When the (110) surface of cubic Zn3Sb4O6F6 (I-43m, no. 217) (outermost layer F (out of O2F2), subsurface Zn2F2 and, on the other side, outermost layer Sb, subsurface O2F (out of O2F2) and ZnSb2O2) is calculated with r2SCAN, the mean surface energy is 0.56 J/m² and the mean tensile surface stress averaged over directions is 0.5 N/m.

When the (100) surface of C15 LuRh2 (Fd-3m) (ending in Lu over 2 Rh and, on the other side, ending in 2 Rh over Lu) is calculated with r2SCAN, the mean surface energy is 2.12 J/m² and the mean tensile surface stress averaged over directions is 2.1 N/m.

We ran r2SCAN+rVV10 on the (10-11) surface of Mg3BiSb (P3m1) (ending in Mg over Sb and, on the other side, ending in Mg over Bi) and found that its mean surface energy is 0.49 J/m² and its mean tensile surface stress averaged over directions is 0.8 N/m.

When the (0001) surface of Mo2GaC MAX phase (outermost layer Ga, subsurface Mo and, on the other side, outermost layer Mo, subsurface C) is calculated with r2SCAN, the mean surface energy is 2.37 J/m² and the mean tensile surface stress averaged over directions is 2.1 N/m.

We ran r2SCAN+rVV10 on the (10-17) surface of rhombohedral CaLaPS (R3m, no. 160) (outermost layer a half-occupied layer of S, subsurface La and, on the other side, outermost layer a half-occupied layer of S, subsurface Ca) and found that its mean surface energy is 0.94 J/m² and its mean tensile surface stress averaged over directions is 0.4 N/m.

We ran r2SCAN on the (101) surface of tetragonal Sc2Mg2Ag intermetallic (I4/mmm, no. 139) (outermost layer Ag, subsurface Mg and, on the other side, outermost layer Mg, subsurface Sc) and found that its mean surface energy is 1.20 J/m² and its mean tensile surface stress averaged over directions is 1.1 N/m.

We ran r2SCAN+U on the (001) surface of monoclinic MnP2O6 (manganese(II) metaphosphate) (C2/c, no. 15) (outermost layer 2 O, subsurface O and P) and found that its mean surface energy is 0.80 J/m², its empty surface states below conduction bottom is 0.37 eV and its mean tensile surface stress averaged over directions is -0.1 N/m.

We ran r2SCAN on the (110) surface of tetragonal ordered Hg0.5Cd0.25Zn0.25S (I-42m, no. 121) (outermost layer CdZnS2, subsurface S and, on the other side, outermost layer S, subsurface 2 Hg) and found that its mean surface energy is 0.36 J/m², its filled surface states above valence top is 0.13 eV and its mean tensile surface stress averaged over directions is 0.2 N/m.

When the (211) surface of cubic UCo intermetallic (I213, no. 199) (outermost layer UCo, subsurface U and, on the other side, outermost layer UCo, subsurface UCo and Co) is calculated with r2SCAN, the mean surface energy is 2.21 J/m² and the mean tensile surface stress averaged over directions is 1.6 N/m.

We ran r2SCAN on the (001) surface of tetragonal Ti2Ag intermetallic (I4/mmm, no. 139) (outermost layer Ti, subsurface Ti and, on the other side, outermost layer Ag, subsurface Ti) and found that its mean surface energy is 1.42 J/m² and its mean tensile surface stress averaged over directions is 1.9 N/m.

We ran r2SCAN on the (100) surface of tetragonal ordered SrZr0.25Ti0.75O3 (P4/mmm, no. 123) (outermost layer Sr4O4, subsurface ZrTi3O8 and, on the other side, outermost layer ZrTi3O8, subsurface Sr4O4) and found that its mean surface energy is 1.11 J/m², its filled surface states above valence top is 1.00 eV and its mean tensile surface stress averaged over directions is 2.0 N/m.

We ran r2SCAN on the (110) surface of tetragonal LiCa2C3H (P4/mbm, no. 127) (outermost layer Li2H2, subsurface Ca and, on the other side, outermost layer Ca, subsurface C) and found that its mean surface energy is 1.34 J/m² and its mean tensile surface stress averaged over directions is 0.5 N/m.

We ran r2SCAN on the (001) surface of orthorhombic ScMn2 intermetallic (Cmcm, no. 63) (outermost layer Mn, subsurface Sc and, on the other side, outermost layer Sc, subsurface 3 Mn) and found that its mean surface energy is 1.89 J/m² and its mean tensile surface stress averaged over directions is 0.3 N/m.

When the (101) surface of tetragonal CuMg7O8 (copper magnesium oxide) (P4/mmm, no. 123) (outermost layer Mg2O2, subsurface Mg2O2 and CuMgO2 and, on the other side, outermost layer Mg2O2, subsurface CuMgO2) is calculated with r2SCAN, the mean surface energy is 1.73 J/m² and the mean tensile surface stress averaged over directions is 2.0 N/m.

We ran r2SCAN on the (111) surface of orthorhombic Cu2HgGeTe2S2 (Fmm2, no. 42) (outermost layer a half-occupied layer of Hg, subsurface S and, on the other side, outermost layer a half-occupied layer of Hg, subsurface Te) and found that its mean surface energy is 0.29 J/m² and its mean tensile surface stress averaged over directions is -0.1 N/m.

When the (10-10) surface of CoSn-type RhPb (outermost layer RhPb, subsurface Pb and, on the other side, outermost layer Pb, subsurface 2 Rh) is calculated with r2SCAN, the mean surface energy is 1.07 J/m² and the mean tensile surface stress averaged over directions is 0.6 N/m.

We ran r2SCAN on the (210) surface of cubic Y3AlC (yttrium aluminum carbide) (Pm-3m, no. 221) (outermost layer Y2C, subsurface YAl and, on the other side, outermost layer YAl, subsurface Y2C) and found that its mean surface energy is 1.51 J/m² and its mean tensile surface stress averaged over directions is 0.9 N/m.

When the (111) surface of cubic Ag3TaTe4 (silver tantalum telluride) (P-43m, no. 215) (outermost layer Ta, subsurface 4 Te and, on the other side, outermost layer 3 Ag, subsurface 4 Te) is calculated with r2SCAN+rVV10, the mean surface energy is 0.60 J/m² and the mean tensile surface stress averaged over directions is 0.2 N/m.

When the (11-20) surface of YPdIn (P-62m) (ending in In over 2 Y and, on the other side, ending in 2 In over 3 Pd) is calculated with r2SCAN, the mean surface energy is 1.30 J/m² and the mean tensile surface stress averaged over directions is 0.9 N/m.

When the (0001) surface of Nb2Zn3Al (R-3m) (ending in Nb over Al and, on the other side, ending in 3 Zn over Nb) is calculated with r2SCAN, the mean surface energy is 2.00 J/m² and the mean tensile surface stress averaged over directions is 2.0 N/m.

When the (110) surface of Zr4NbC4 (I4/m) (ending in Nb over ZrC and, on the other side, ending in ZrC over C) is calculated with r2SCAN, the mean surface energy is 2.55 J/m² and the mean tensile surface stress averaged over directions is 0.9 N/m.

When the (100) surface of orthorhombic HfCuGe (hafnium copper germanide) (Pnma, no. 62) (outermost layer Hf, subsurface Hf and, on the other side, outermost layer Cu, subsurface Ge) is calculated with r2SCAN, the mean surface energy is 2.02 J/m² and the mean tensile surface stress averaged over directions is 1.6 N/m.

When the (101) surface of tetragonal UNi2B2C (I4/mmm, no. 139) (outermost layer Ni, subsurface B and, on the other side, outermost layer U, subsurface Ni) is calculated with r2SCAN, the mean surface energy is 2.46 J/m² and the mean tensile surface stress averaged over directions is 0.8 N/m.

When the (100) surface of triclinic BiPd2O4 (bismuth palladium oxide) (P-1, no. 2) (outermost layer O, subsurface BiO and, on the other side, outermost layer O, subsurface O and 3 Pd) is calculated with r2SCAN, the mean surface energy is 0.88 J/m² and the mean tensile surface stress averaged over directions is 1.3 N/m.

We ran r2SCAN on the (110) surface of cubic Bi2Ir2O7 (bismuth iridate) (Fd-3m, no. 227) (outermost layer 2 O, subsurface BiIr and, on the other side, outermost layer BiIrO3, subsurface 2 O) and found that its mean surface energy is 1.30 J/m² and its mean tensile surface stress averaged over directions is 1.3 N/m.

When the (101) surface of tetragonal SrPd2Al9 intermetallic (I41/amd, no. 141) (outermost layer 2 Al, subsurface Pd and, on the other side, outermost layer Sr, subsurface 2 Al) is calculated with r2SCAN, the mean surface energy is 0.87 J/m² and the mean tensile surface stress averaged over directions is 1.2 N/m.

We ran r2SCAN on the (110) surface of orthorhombic AlIrO4 (aluminum iridium oxide) (Cmmm, no. 65) (outermost layer O, subsurface Al and, on the other side, outermost layer O, subsurface Ir) and found that its mean surface energy is 2.16 J/m² and its mean tensile surface stress averaged over directions is -0.7 N/m.

We ran r2SCAN on the (110) surface of orthorhombic Ti5Si2P2 (Cmce, no. 64) (outermost layer TiP, subsurface TiP and, on the other side, outermost layer Si, subsurface Ti) and found that its mean surface energy is 2.20 J/m² and its mean tensile surface stress averaged over directions is 0.7 N/m.

We ran r2SCAN on the (10-11) surface of hexagonal Zr6InSn intermetallic (P-6m2, no. 187) (outermost layer ZrSn, subsurface ZrIn and, on the other side, outermost layer 2 Zr, subsurface 2 Zr and ZrIn) and found that its mean surface energy is 1.79 J/m² and its mean tensile surface stress averaged over directions is 1.7 N/m.

When the (01-15) surface of rhombohedral ordered Sn0.125Ge0.875Te (R3m, no. 160) (outermost layer 4 Te, subsurface 3 Ge and, on the other side, outermost layer 4 Ge, subsurface 4 Te) is calculated with r2SCAN+rVV10, the mean surface energy is 0.37 J/m² and the mean tensile surface stress averaged over directions is 0.3 N/m.

We ran r2SCAN+rVV10 on the (100) surface of cubic La3Au3Bi4 intermetallic (I-43d, no. 220) (outermost layer LaAu, subsurface 2 Bi and, on the other side, outermost layer 2 Bi, subsurface La2Au2) and found that its mean surface energy is 1.14 J/m² and its mean tensile surface stress averaged over directions is 0.5 N/m.

When the (001) surface of MgZnZrO4 (Imma) (ending in Zn over 2 O and, on the other side, ending in Zr2O4 over Zn) is calculated with r2SCAN, the mean surface energy is 1.36 J/m², the filled surface states above valence top is 1.28 eV and the mean tensile surface stress averaged over directions is 0.1 N/m.